the gas-phase reaction Ti(iPr)(OMe)3 → TiH(OMe)3 + propene / ωB97M(2)//PBE0-D3(BJ) (remark: not checked against measurements) / molar enthalpy of reaction, Δ_rH_m, at 298 K: 112.2 kJ mol⁻¹
gas-phase reaction MoOF4 + Si(OH)(OSiH3)3 → MoO(OSi(OSiH3)3)F3 + HF, second reactant: a molecular model of a lone silanol; surface modeled: silica / ωB97M-V//ωB97X-D3(BJ) (remark: not checked against measurements; the new group bends back onto the metal, which a surface may not allow) / H(products) − H(reactants) at 298 K: -10.0 kJ mol⁻¹ / Gibbs free energy change for the reaction at 100 °C and 1 bar: 12.7 kJ mol⁻¹ / Gibbs free energy change for the reaction at 200 °C and 1 bar: 18.5 kJ mol⁻¹ / Gibbs free energy change for the reaction at 300 °C and 1 bar: 24.2 kJ mol⁻¹ / Gibbs free energy change for the reaction at 400 °C and 1 bar: 29.8 kJ mol⁻¹
gas-phase reaction GeH3(vinyl) → GeH2 + C2H4 / PBE0-D3(BJ) (remark: not checked against measurements) / molar enthalpy of reaction, Δ_rH_m, at 298 K: 145.2 kJ mol⁻¹ / molar reaction entropy Δ_rS_m at 298 K and 1 bar: 140 J/(mol K)
gas-phase reaction Si3H8 + HF → SiH2(SiH3)F + SiH4 / r²SCAN-D4//PBE0-D3(BJ) (remark: not checked against measurements) / molar enthalpy of reaction, Δ_rH_m, at 298 K: -108.4 kJ mol⁻¹
gas-phase reaction SnMe3(OMe) → SnHMe3 + HCHO / ωB97M(2)//PBE0-D3(BJ) (remark: not checked against measurements) / molar enthalpy of reaction, Δ_rH_m, at 298 K: 116.4 kJ mol⁻¹
gas-phase oxidative-addition pathway from Pt(CH2CHCH2)2 + Si2H6 to Pt(CH2CHCH2)2(SiH3)2 / r²SCAN-D4//ωB97X-D3(BJ) (remark: the same calculation in ωB97M-V missed its lab check on transition metals' reaction enthalpies) / H(products) − H(reactants) at 298 K: -75.7 kJ mol⁻¹
gas-phase reaction Al(EtCp) → AlH + cyclo[C(CHCH3)CHCHCHCH] / ωB97M(2)//PBE0-D3(BJ) (remark: not checked against measurements) / 298 K enthalpy of reaction: 294.4 kJ mol⁻¹
gas-phase oxidative-addition pathway from RhCl(CO) + NH3 to RhH(NH2)Cl(CO) / r²SCAN-D4//ωB97X-D3(BJ) (remark: the same calculation in ωB97M-V missed its lab check on transition metals' reaction enthalpies) / H(products) − H(reactants) at 298 K: -65.5 kJ mol⁻¹
the gas-phase reaction CH3N(CH3)CHO → CH3N(CH3)CO + H / optB88-vdW//PBE0-D3(BJ) (remark: not checked against measurements) / 298 K enthalpy of reaction: 384.0 kJ mol⁻¹
the gas-phase reaction CHCCHCHCCH → CHCCCCCH + H2 / ωB97M(2)//PBE0-D3(BJ) (remark: not checked against measurements) / 298 K enthalpy of reaction: 163.2 kJ mol⁻¹
gas-phase reaction CHCCHCCF2 → CHCCHCCF + F / rev-vdW-DF2//PBE0-D3(BJ) (remark: not checked against measurements) / 298 K enthalpy of reaction: 477.8 kJ mol⁻¹
insertion channel of the gas-phase SiF2 + WCl5 reaction leading to W(SiClF2)Cl4 / CCSD(T)//ωB97X-D3(BJ) (remark: the same calculation in ωB97M-V missed its lab check on transition metals' reaction enthalpies; strong spin-orbit coupling is left out) / H(products) − H(reactants) at 298 K: -148.0 kJ mol⁻¹
gas-phase reaction Co(Me-amd)3 + H2O → Co(OH)(Me-amd)2 + HMe-amd, Me-amd: N,N'-dimethylacetamidinato / ωB97M(2)//PBE0-D3(BJ) (remark: not checked against measurements; far from the other functionals) / molar enthalpy of reaction, Δ_rH_m, at 298 K: 118.3 kJ mol⁻¹
the gas-phase reaction SeH(NHMe) → SeH2 + HN=CH2 / ωB97M-V//PBE0-D3(BJ) (remark: not checked against measurements) / molar enthalpy of reaction, Δ_rH_m, at 298 K: 26.5 kJ mol⁻¹ / reaction free energy at 298 K and 1 bar: -18 kJ mol⁻¹ / reaction free energy at 500 K and 1 bar: -47 kJ mol⁻¹ / reaction free energy at 700 K and 1 bar: -77 kJ mol⁻¹
the gas-phase reaction Sb(NEtMe)3 → SbH(NEtMe)2 + MeN=CHMe / PBE0-D3(BJ) (remark: not checked against measurements) / molar enthalpy of reaction, Δ_rH_m, at 298 K: 94.3 kJ mol⁻¹ / molar reaction entropy Δ_rS_m at 298 K and 1 bar: 189 J/(mol K)
gas-phase formation of Rh(SiH3)(PF3)2 and SiH3Cl from RhCl(PF3)2 and Si2H6 by silylation / CCSD(T)//ωB97X-D3(BJ) (remark: not checked against measurements) / H(products) − H(reactants) at 298 K: -40.2 kJ mol⁻¹
gas-phase reaction Al(N(CH3)2)2(CH3O) → AlH(N(CH3)2)(CH3O) + CH3NCH2 / RPBE//PBE0-D3(BJ) (remark: not checked against measurements) / 298 K enthalpy of reaction: 115.1 kJ mol⁻¹
the gas-phase reaction PH2(NEtMe) → PH + HNEtMe / PBE0-D3(BJ) (remark: not checked against measurements) / molar enthalpy of reaction, Δ_rH_m, at 298 K: 204.6 kJ mol⁻¹ / molar reaction entropy Δ_rS_m at 298 K and 1 bar: 155 J/(mol K)
the gas-phase reaction CH3Br → CH3 + Br / RPBE//PBE0-D3(BJ) / 298 K enthalpy of reaction: 272.0 kJ mol⁻¹
vapor-phase conversion of SiH3N(CH3)2 and SiH2Cl2 into SiH3Cl and SiH2ClN(CH3)2 by exchange of ligands / r²SCAN-D4//ωB97X-D3(BJ) (remark: not checked against measurements) / H(products) − H(reactants) at 298 K: -19.6 kJ mol⁻¹
gas-phase reaction Ru(MeCp)(dmpd) + NH3 → Ru(MeCp)(NH2) + Hdmpd, dmpd: 2,4-dimethylpentadienyl / ωB97M(2)//PBE0-D3(BJ) (remark: not checked against measurements) / molar enthalpy of reaction, Δ_rH_m, at 298 K: 241.7 kJ mol⁻¹
insertion channel of the gas-phase SiH2 + ZrCl4 reaction leading to Zr(SiH2Cl)Cl3 / PW6B95-D3(BJ)//ωB97X-D3(BJ) (remark: the same calculation in ωB97M-V missed its lab check on transition metals' reaction enthalpies; the bond is only partly broken in the product) / H(products) − H(reactants) at 298 K: -139.3 kJ mol⁻¹
gas-phase reaction Hf(CH3)2Cp2 → Hf(cyclo[CCHCHCHCH])(CH3)Cp + CH4 / RPBE//PBE0-D3(BJ) (remark: not checked against measurements) / 298 K enthalpy of reaction: 168.6 kJ mol⁻¹
the gas-phase reaction Al(C2H5)2F → Al(C2H5)(CH2)F + CH3 / RPBE//PBE0-D3(BJ) (remark: not checked against measurements) / 298 K enthalpy of reaction: 311.4 kJ mol⁻¹